PBEsol + Landauer transport run on Σ3 (441)‖(225)[11̄0] asymmetric tilt grain boundary in CsCl-type NiAl (remark: the same calculation in r2SCAN missed its lab check on pure metals' clean boundaries; a lower structure may exist) finished: RA = 0.700 fΩ m², average reflection probability R for electrons incident from the (441) grain = 42.4 %, average reflection probability R for electrons incident from the (225) grain = 41.8 %, specific Landauer conductance (per unit area) = 0.6018 ×10¹⁵ S/m²
r2SCAN + Landauer transport run on junction of two bcc W(001) electrodes separated by F at 8.3 atoms per nm², listed from the bottom up, close-packed rows parallel (remark: this method missed its lab check on sharp joins of pure metals; an idealized interface; it has moments that may be an artifact) finished: RA = 1.67 fΩ m², average electron reflection coefficient = 59.6 %, specific Landauer conductance (per unit area) = 0.3578 ×10¹⁵ S/m²
r2SCAN + Landauer transport run on CsCl-type NiAl(110) / one sheet of h-BN / CsCl-type NiAl(110) junction, listed from the bottom up, matched at 9:20:9 surface cells, strained by up to 1.6%, each crystal's close-packed rows turned from the last one's by 14° then 14°, taking the sheet's zigzag rows (remark: this method missed its lab check on sharp joins of pure metals; an idealized interface; a lower structure may exist) finished: RA = 32.5 fΩ m², average electron reflection coefficient = 97.1 %, specific Landauer conductance (per unit area) = 0.02983 ×10¹⁵ S/m²
PBEsol + Landauer transport run on the (32-51) twin boundary in WC-type MoP (remark: the same calculation in r2SCAN missed its lab check on pure metals' clean boundaries) finished: RA = 2.69 fΩ m², average electron reflection coefficient = 62.8 %, specific Landauer conductance (per unit area) = 0.2335 ×10¹⁵ S/m²
PBEsol + Landauer transport run on Σ57 (445)[1-10] symmetric tilt grain boundary in fcc Rh (remark: the same calculation in r2SCAN missed its lab check) finished: RA = 0.242 fΩ m², average electron reflection coefficient = 34.9 %, specific Landauer conductance (per unit area) = 1.440 ×10¹⁵ S/m²
LAK + Landauer transport run on fcc Cu(111)/hcp Ru(0001) interface with 6.8 Cl atoms/nm², listed from the bottom up, matched at 13:12 surface cells, strained by up to 1.4%, each crystal's close-packed rows turned from the last one's by 16° (remark: the same calculation in r2SCAN missed its lab check on sharp joins of pure metals; an idealized interface) finished: RA = 2.84 fΩ m², mean reflection coefficient for electrons arriving from the bottom Cu layer = 74.9 %, mean electron reflection probability for incidence from the upper Ru = 83.9 %, specific Landauer conductance (per unit area) = 0.2794 ×10¹⁵ S/m²
PBEsol + Landauer transport run on the Mo-rich antiphase boundary on (0 0 1) with displacement vector 1/3[0 0 -1] in C11b MoSi2 (remark: the same calculation in r2SCAN missed its lab check on pure metals' clean boundaries; sensitive to the cell, as the crystal has few channels) finished: RA = 15.6 fΩ m², average electron reflection coefficient = 68.4 %, specific Landauer conductance (per unit area) = 0.04396 ×10¹⁵ S/m²
r2SCAN + Landauer transport run on Σ19 (532)[-111] symmetric tilt grain boundary in fcc Au (remark: this method missed its lab check) finished: RA = 0.245 fΩ m², average electron reflection coefficient = 17.6 %, specific Landauer conductance (per unit area) = 0.7185 ×10¹⁵ S/m²
LAK + Landauer transport run on Σ35 (513)[11-2] symmetric tilt grain boundary in CsCl-type IrAl (remark: the same calculation in r2SCAN missed its lab check on pure metals' clean boundaries; may not be converged) finished: RA = 9.26 fΩ m², average electron reflection coefficient = 72.4 %, specific Landauer conductance (per unit area) = 0.07816 ×10¹⁵ S/m²
LAK + Landauer transport run on the asymmetric 43.1° grain boundary (3 -15 5)/(13 -9 3) (Σ37) in bcc Mo (remark: the same calculation in r2SCAN missed its lab check) finished: RA = 1.08 fΩ m², average reflection probability R for electrons incident from the (3 1̄5 5) grain = 56.3 %, average reflection probability R for electrons incident from the (13 9̄ 3) grain = 55.0 %, specific Landauer conductance (per unit area) = 0.5140 ×10¹⁵ S/m²
r2SCAN + Landauer transport run on Si-terminated fluorite NiSi2(111) / one sheet of graphene / Si-terminated fluorite NiSi2(111) junction, listed from the bottom up, matched at 3:7:3 surface cells, strained by up to 0.7%, each crystal's close-packed rows turned from the last one's by 11° then 11°, the two leads aligned, taking the sheet's zigzag rows (remark: this method missed its lab check on sharp joins of pure metals; an idealized interface; tunneling, so only an order of magnitude) finished: RA = 230 fΩ m², average electron reflection coefficient = 99.3 %, specific Landauer conductance (per unit area) = 0.004320 ×10¹⁵ S/m²
r2SCAN + Landauer transport run on the C54 TiSi2(001) / 7 atomic planes of Ti-terminated rock-salt TiN(111) / C54 TiSi2(001) junction, listed from the bottom up, matched at 3:7:3 surface cells, strained by up to 3%, each crystal's close-packed rows turned from the last one's by 18° then 18°, with a the shortest axis and c the longest (remark: this method missed its lab check on sharp joins of pure metals; an idealized interface) finished: RA = 3.14 fΩ m², average electron reflection coefficient = 63.1 %, specific Landauer conductance (per unit area) = 0.2007 ×10¹⁵ S/m²
r2SCAN + Landauer transport run on the bcc Mo(110) / 15.5 O atoms per nm² / hcp Ru(0001) junction, listed from the bottom up, matched at 14:15 surface cells, strained by up to 1.4%, each crystal's close-packed rows turned from the last one's by 11° (remark: this method missed its lab check on sharp joins of pure metals; an idealized interface; a lower structure may exist) finished: RA = 4.30 fΩ m², mean reflection coefficient for electrons arriving from the bottom Mo layer = 83.1 %, mean electron reflection probability for incidence from the upper Ru = 88.1 %, specific Landauer conductance (per unit area) = 0.1990 ×10¹⁵ S/m²
PBEsol + Landauer transport run on contact between two (001) faces of C54-phase TiSi₂ with 15.3 interfacial oxygen atoms per square nanometer, listed from the bottom up, close-packed rows parallel, with a the shortest axis and c the longest (remark: the same calculation in r2SCAN missed its lab check on sharp joins of pure metals; an idealized interface; a lower structure may exist) finished: RA = 8.76 fΩ m², average electron reflection coefficient = 82.5 %, specific Landauer conductance (per unit area) = 0.09422 ×10¹⁵ S/m²
PBEsol + Landauer transport run on Σ13 CSL boundary in fcc Al (symmetric tilt, (510) plane, [001] axis) (remark: the same calculation in r2SCAN missed its lab check) finished: RA = 0.270 fΩ m², average electron reflection coefficient = 29.2 %, specific Landauer conductance (per unit area) = 1.084 ×10¹⁵ S/m²
PBEsol + Landauer transport run on the L12 Al3Sc(111) / 4 atomic planes of hcp Ru(0001) / L12 Al3Sc(111) junction, listed from the bottom up, matched at 3:13:3 surface cells, strained by up to 1.8%, each crystal's close-packed rows turned from the last one's by 16° then 16°, the two leads aligned (remark: the same calculation in r2SCAN missed its lab check on sharp joins of pure metals; an idealized interface) finished: RA = 2.01 fΩ m², average electron reflection coefficient = 52.4 %, specific Landauer conductance (per unit area) = 0.2601 ×10¹⁵ S/m²